DFT results

According to r2SCAN+rVV10, Zn(H2PO2)2 in Pmma has an elastic constant (C44) of 3.4 GPa, an elastic constant (C55) of 26.7 GPa and an elastic constant (C66) of 9.8 GPa.
At the r2SCAN level, orthorhombic Ga$_{3}$Hf$_{4}$Zn in Pmm2 shows a field gradient Vzz (Zn) of 2.48 ×10²¹ V/m², a field gradient's asymmetry (Zn) of 0.06, a quadrupole coupling size (Zn) of 7.30 MHz and a highest NQR line (Zn) of 2.19 MHz.
According to r2SCAN, orthorhombic Au$_{2}$Ga$_{8}$Pt$_{3}$ in Cmmm has an interband ε2 (0.5 eV) of 81, an interband ε2 (0.75 eV) of 57, an interband ε2 (1 eV) of 49, an interband ε2 (1.25 eV) of 40, an interband ε2 (1.5 eV) of 28 and an interband ε2 (2 eV) of 22.
At the r2SCAN+U level, monoclinic CrCs$_{3}$O$_{4}$ in C2 shows a field gradient Vzz (Cr) of 8.99 ×10²¹ V/m², a field gradient's asymmetry (Cr) of 0.21, a quadrupole coupling size (Cr) of 32.6 MHz and a highest NQR line (Cr) of 16.4 MHz.